Computed values

At the PBE0-D3(BJ)//ωB97X-D3(BJ) level, the gas-phase ligand exchange MoHCp(CO)3 + AlH3 → MoH2(CO)3 + AlH2Cp (remark: not checked against measurements; a species has a lower, rearranged form) shows an enthalpy change of the reaction at 298 K of 233.9 kJ/mol.
According to GGA-PBEsol, Mo_5 cluster on the clean Ta-terminated θ-TaN(0001) surface (non-reacted adsorption configuration) (remark: the same calculation in r2SCAN+rVV10 missed its lab check) has an energy of the heaped or upright form less the flat-lying form of 1.36 eV.
At the r2SCAN+rVV10 level, BCl3 adsorbed on dried amorphous SiO2, with strained, exposed Si and 1.4 free OH per nm² (coverage 0.69 per nm², intact) (remark: one small patch, and a learned potential made the glass; the surface is metastable, as it has a lower form; at best metastable, as a reacted form is lower in r2SCAN+rVV10) shows a shortest interfacial B-O bond, adsorbate B to substrate O of 1.63 Å and a maximum change in B–Cl bond length upon adsorption of 0.094 Å.
According to LAK on r2SCAN geometries, a Zn atom (bonded to 4 O; 3.98 Å from the defect) at an O vacancy holding one H (charge +1; as H on metal; the missing O was bonded to 4 Zn; nearest metals Zn at 1.7 Å, Zn at 2.1 Å, Zn at 2.7 Å, Zn at 2.7 Å and Ga at 3.2 Å) in amorphous ternary oxide containing gallium and zinc in a mole ratio of 1 to 5 (remark: such values missed their lab check; a learned potential made the glass) has a ⁶⁷Zn quadrupole coupling constant (C_Q) of 31.8 MHz.
According to r2SCAN+rVV10, HBr on hydroxylated monoclinic HfO₂(1̄11) with 2.3 terminal and 2.3 bridging OH per nm² (molecularly adsorbed at 0.76 per nm²) (remark: at best metastable, as a reacted form is lower in r2SCAN+rVV10) has a shortest interfacial Br-Hf bond, adsorbate Br to substrate Hf of 3.20 Å, a min. d(H···O), H-bond with the adsorbed molecule's Br-H as the donor of 1.67 Å and a maximum change in Br–H bond length upon adsorption of 0.083 Å.
According to LAK on r2SCAN geometries, an O atom (bonded to 2 In and 2 Zn at 1.93 to 2.20 Å) in amorphous In-Zn oxide (In:Zn = 1:5) (defect-free, quenched sample 2) (remark: such values missed their lab check; a learned potential made the glass; the sign means little, as η is near 1) has an oxygen-17 quadrupolar coupling C_Q of -2.57 MHz.
According to HSE06 + Boltzmann transport with a constant mean free path, NbPS (Immm) (r2SCAN-relaxed structure, a < b < c) (remark: the same calculation in r2SCAN missed its lab check; so anisotropic that a polycrystal's value can lie far from the mean) has an apparent Hall density at T = 295 K based on the magnitude of the average RH of 0.737 ×10²² cm⁻³ and a Hall mobility at 295 K normalized to a 1 nm mean free path of 2.94 cm²/(V s).
According to LAK on r2SCAN geometries, a Ga atom (neighbours O at 1.83, 1.86, 1.87 and 1.91 Å; nearest metal Zn at 2.84 Å; 3.62 Å from the defect) at an O vacancy (charge +1; the missing O was bonded to 1 Ga and 2 Zn; nearest metals Zn at 1.6 Å, Ga at 1.8 Å, Zn at 2.4 Å, Ga at 3.2 Å and Zn at 3.4 Å) in amorphous ternary oxide containing gallium and zinc in a mole ratio of 1 to 2 (remark: not checked against measurements; a learned potential made the glass; the isotropic part lacks core polarization; this form is never the stable one in HSE06) has an isotropic hyperfine coupling a_iso of gallium-69 of -20.2 MHz, a ⁶⁹Ga principal hyperfine coupling (smallest in magnitude) of -19.0 MHz, an intermediate-magnitude principal value of the ⁶⁹Ga hyperfine tensor of -20.2 MHz and a largest-magnitude principal value of the ⁶⁹Ga hyperfine tensor of -21.4 MHz.
According to binary-encounter-Bethe (BEB) theory on Hartree-Fock orbitals with an ωB97M-V threshold, gaseous Ir(Me-amd)(C2H4) (name: (N,N'-dimethylacetamidinato)(ethylene)iridium) (remark: not checked against measurements; Hartree-Fock's electronic state may differ from DFT's) has an electron-impact total ionization cross section (TICS) at 50 eV of 25.6 Å², an electron-impact total ionization cross section (TICS) at 70 eV of 27.0 Å², an electron-impact total ionization cross section (TICS) at 100 eV of 26.3 Å², an electron-impact total ionization cross section (TICS) at 200 eV of 20.9 Å², an electron-impact total ionization cross section (TICS) at 500 eV of 12.3 Å² and an electron-impact total ionization cross section (TICS) at 1000 eV of 7.49 Å².
At the rev-vdW-DF2//r2SCAN+rVV10 level, AlMe2Cl adsorbed on bare 4H-SiC(11-20) (molecularly adsorbed at 0.93 per nm²) (remark: the same calculation in r2SCAN+rVV10 missed its lab check) shows an adsorption energy relative to half a free dimethylaluminium chloride molecule, [AlMe2Cl]2 of -2.49 eV.
According to TASK, a regular C-C bond with added 2 F near the interface of SiO2 on the polar faces of 4H-SiC (model 4) (d = 1.1 Å into 4H-SiC, interface 1: SiO₂/Si-face 4H-SiC(0001)) (remark: one site in one model; a metastable level in HSE06; the passivant doesn't stay bonded at the defect; the defect moves or rebonds away from this site; the same calculation in HSE06 missed its lab check) has an E(0/-1) − EV in terms of the 4H-SiC valence band edge of 1.08 eV and an E(-1/-2) − EV in terms of the 4H-SiC valence band edge of 1.41 eV.
According to r2SCAN+rVV10//rev-vdW-DF2, SiHI₂(a) → SiI₂(a) + H(a) on NiSi(111)-Ni/Si (remark: the same calculation in rev-vdW-DF2 missed its lab check; the surface itself rearranges; no saddle, as the path falls straight to the products) has an energy barrier of the proposed pathway from the adsorbed reactant of 0.05 eV.
At the binary-encounter-Bethe (BEB) theory on Hartree-Fock orbitals with an ωB97M-V threshold level, gaseous HfCl4(NHMe2) (name: tetrachloro(dimethylamine)hafnium) (remark: not checked against measurements; Hartree-Fock's electronic state may differ from DFT's) shows a peak electron-impact total ionization cross section (TICS) of 23.1 Å² and an electron energy at the peak of the ionisation cross section of 74 eV.
According to r²SCAN, an In atom (bonded to 6 O; 2.13 Å from the defect) at an O vacancy holding one H (charge -1; as H on metal; the missing O was bonded to 4 Zn; nearest metals Zn at 1.5 Å, Zn at 1.7 Å, In at 2.1 Å, Zn at 2.7 Å and Zn at 3.3 Å) in amorphous In-Ga-Zn-O (In:Ga:Zn = 1:1:4) (remark: such values missed their lab check, which had only other elements; a learned potential made the glass; it may ionize in a larger cell; metals trap two of the electrons, and in HSE06 such forms are almost never as stable as charge +1) has a nuclear quadrupole interaction constant C_Q(¹¹⁵In) of 287 MHz and an asymmetry parameter η of the electric field gradient tensor of 0.80.
At the rev-vdW-DF2 level, Si_Al in CuAl₂(001) (θ phase, Al termination, depth 4.7 Å) (remark: this method missed its lab check on pure metals) shows a substitution energy of Si for Al relative to bulk Si and bulk Al of 0.51 eV.
At the RPBE//r2SCAN+rVV10 level, the etch step *WBr2 + *Br → WBr3(g) (the W is an adatom, and takes Br from the terrace) on W(110) bearing 3.5 terrace Br per nm² (1.13 nm² slab cell) (remark: not checked against measurements) shows a ΔE_rxn (to adsorbed products) of 0.57 eV.
According to r2SCAN+rVV10//rev-vdW-DF2, (CH₃)₂NNH₂ on Hf/N-terminated HfN(100) (remark: the same calculation in rev-vdW-DF2 missed its lab check on binding energies; the program warned about an electronic state) has a ΔG_ads (harmonic approximation, 200 °C, 10 Pa) of -0.24 eV, a ΔG_ads (harmonic approximation, 300 °C, 10 Pa) of 0.03 eV and a ΔG_ads (harmonic approximation, 400 °C, 10 Pa) of 0.30 eV.
At the HSE06 on r2SCAN geometries level, a Ga atom (neighbours O at 1.83, 1.84 and 1.86 Å; nearest metal Zn at 2.81 Å; 1.77 Å from the defect) with the most spin in its sphere at an O vacancy (charge +1; the missing O was bonded to 2 Ga and 1 Zn; nearest metals Zn at 1.8 Å, Ga at 1.8 Å, Ga at 2.3 Å, Zn at 3.5 Å and In at 3.6 Å) in amorphous In-Ga-Zn-O (In:Ga:Zn = 1:4:1) (remark: a learned potential made the glass; this form is never the stable one in HSE06) shows a s-projected atomic spin population (PAW sphere) of 0.097 electrons, a p-orbital spin population in the atom's PAW sphere of 0.115 electrons and a nd↑ − nd↓ in the atom's PAW sphere of 0.013 electrons.
At the LAK on r2SCAN geometries level, an O atom (bonded to 2 In and 2 Zn; 2.74 Å from the defect) at interstitial H (charge -1; as a hydroxyl; nearest metals Zn at 2.5 Å, In at 2.6 Å, In at 2.6 Å, Ga at 2.7 Å and Zn at 2.9 Å) in amorphous In-Ga-Zn-O (In:Ga:Zn = 5:1:6) (remark: such values missed their lab check; a learned potential made the glass; it may ionize in a larger cell; metals trap two of the electrons, and in HSE06 such forms are almost never as stable as charge +1) shows an oxygen-17 quadrupolar coupling C_Q of 2.98 MHz.
According to rev-vdW-DF2, an isolated Ru adatom on the clean, W-terminated WC(0001) surface (remark: the same calculation in r2SCAN+rVV10 missed its lab check on metal adatoms) has an energy change on adsorbing an isolated atom on the surface (negative if bound) of -6.595 eV.
At the r2SCAN+rVV10 level, SiMe3(NHSiMe3) adsorbed on Mo(110), with half a layer of O in threefold hollows (2×1) (molecularly adsorbed at 0.89 per nm²) (remark: not checked against measurements) shows an Ead (negative values indicate attraction to the surface) of -0.93 eV.
According to RPBE, O at the asymmetric 82° grain boundary (-1 3 -2)/(-1 0 1) in C54 TiSi2 (lowest arrangement found, 4.97 solute atoms per nm², with a the shortest axis and c the longest) (remark: not checked against measurements; the solute changed the boundary's structure; a lower structure may exist) has a mean segregation energy E_seg per solute atom referenced to the lowest-energy site in bulk TiSi₂ (negative = favorable) of -1.93 eV.
At the rev-vdW-DF2 level, dissociation of adsorbed SiHI into SiH* and I* on Si-terminated Mo₃Si(110) shows a TS Si···I distance (bond cleavage) of 2.92 Å, a magnitude of the TS imaginary frequency with the slab atoms held fixed of 92 cm⁻¹, a net QTAIM charge on the adsorbate in the transition state of -0.30 e and a ZPE(TS) − ZPE(reactant state) of -0.02 eV.
At the r²SCAN level, Au on In's site in zinc-blende InP (F-43m) (net spin 3 μB at charge +1 and 2 μB at charge 0) (remark: the spin is unsure; one charge would lose its carrier to a band; this method missed its lab check) shows a (+/0) donor level above the valence band of -0.03 eV and a donor ionization energy (+/0) of 1.06 eV. As measured, InP (F-43m) has a defect level below the conduction band of 0.55 eV (for Au, donor, isolated substitutional, DLTS) and a defect level below the conduction band of 0.55 eV (for Au, donor, substitutional, DLTS).
At the r²SCAN level, an In atom (bonded to 6 O; to 5 O without the defect; 2.98 Å from the defect) at interstitial H (charge -1; as a hydroxyl; nearest metals Zn at 2.5 Å, Ga at 2.5 Å, Zn at 2.5 Å, In at 2.6 Å and In at 2.8 Å) in amorphous In-Ga-Zn oxide (In:Ga:Zn = 3:1:1) (remark: such values missed their lab check, which had only other elements; a learned potential made the glass; it may ionize in a larger cell; metals trap two of the electrons, and in HSE06 such forms are almost never as stable as charge +1; includes a lasting rearrangement of the glass) shows a nuclear quadrupole interaction constant C_Q(¹¹⁵In) of -251 MHz and an asymmetry parameter η of the electric field gradient tensor of 0.83.
According to transition-state theory with Eckart tunneling on ωB97M-V//ωB97X-D3(BJ), the formation of TiCl₃ and HCl from TiCl₄ and a free H atom via gas-phase abstraction (remark: not checked against measurements) has a log10 of the fraction of collisions leading to reaction at 100 °C (high-pressure limit) of -5.3, a log10 of the fraction of collisions leading to reaction at 200 °C (high-pressure limit) of -4.5, a log10 of the fraction of collisions leading to reaction at 300 °C (high-pressure limit) of -3.9 and a log10 of the fraction of collisions leading to reaction at 400 °C (high-pressure limit) of -3.5.
At the r²SCAN level, zinc blende Al0.75Sc0.25N with Si on 6.25% of the cation sites and compensating vacancies on 2.08% of the cation sites (stress-free, one quasi-random Al32Sc12Si3N48 cell) (remark: not checked against measurements) shows a ΔE vs. wurtzite (B4) of 90.5 meV per formula unit.
According to transition-state theory on r2SCAN+rVV10, the reaction C2H3O2* + NH3 → AcOH + NH2* at a full inhibitor layer of acetic acid (bound by AcOH → C2H3O2* + ½ H2; 6.7 per nm²) on bare Cu(111) (1.48 nm² cell, gas at 10 Pa) (remark: this method missed its lab check on layers' densities and losses; other bonds change too) has a log10 of the probability of reaction per gas-surface collision at 250 °C of -7.8.
At the r²SCAN level, an O atom (bonded to 3 In and 1 Zn; 3.27 Å from the defect) at an O vacancy (charge 0; the missing O was bonded to 1 In and 3 Zn; nearest metals In at 1.3 Å, Zn at 1.7 Å, Zn at 2.4 Å, Zn at 2.6 Å and Zn at 3.5 Å) in amorphous ternary oxide containing indium and zinc in a mole ratio of 1 to 2 (remark: not checked against measurements; a learned potential made the glass; with the core hole its sign may differ) shows an O 1s BE shift (initial state only) vs. mean O BE of the defect-free film of 0.41 eV and an O 1s binding energy shift in the initial-state approximation, relative to the same atom without the defect of 0.30 eV.
At the HSE level, a Pᵢ center in fluorite calcium fluoride (most stable configuration on the diffusion path) (remark: a rival form or path lies close; not checked against measurements) shows a relaxation volume (charge state -1, electron reservoir at the VBM) of 38.3 Å³ and a relaxation volume of the defect with charge -1, electron chemical potential at the CBM of 26.1 Å³.
According to ωB97X-D3(BJ), gaseous Ir(O)H (name: hydridooxoiridium) has a harmonic wavenumber of normal mode 1 of 3 in order of increasing frequency of 567 cm⁻¹, a harmonic wavenumber of normal mode 2 of 3 in order of increasing frequency of 1022 cm⁻¹ and a harmonic wavenumber of normal mode 3 of 3 in order of increasing frequency of 2318 cm⁻¹.
At the transition-state theory on r2SCAN+rVV10 level, the reaction Al-O + H2S → Al-SH + H-O of one molecule with one Al-O bond in amorphous Al2O3 (at one 1.77 Å bond picked for a low transition state, with the attacked Al bonded to 4 O, and the leaving O to 3 Al at angles of 91° and 138° to the bond) (remark: not checked against measurements; a learned potential made the glass; other bonds change too; the search is unsure in glasses with a metal; the attacked bond doesn't fully break; no tunnelling or back reaction) shows a decadic logarithm of the rate coefficient in s⁻¹ for a molecule in the site neighbouring the bond at 400 °C of 10.9, a log₁₀ k_eff (effective rate per bond in s⁻¹, equilibrium with 1 bar gas, 400 °C) of -2.1, a decadic logarithm of the rate coefficient in s⁻¹ for a molecule in the site neighbouring the bond at 900 °C of 11.9 and a log₁₀ k_eff (effective rate per bond in s⁻¹, equilibrium with 1 bar gas, 900 °C) of 0.9.